Computed values

r²SCAN on HSE06 geometries gives the (Al_La–Sr_La) defect complex in hexagonal lanthana (charge 0, spin 1/2, about C1 symmetry, nucleus: La with 7 O at 2.33 to 2.70 Å, 2.63 Å from the atom with the most spin) (remark: a lower, rearranged state exists; the isotropic part lacks core polarization) an isotropic ¹³⁹La hyperfine coupling a of 15.1 MHz and an axial ¹³⁹La hyperfine coupling b (A∥ = a + 2b) of 27.7 MHz.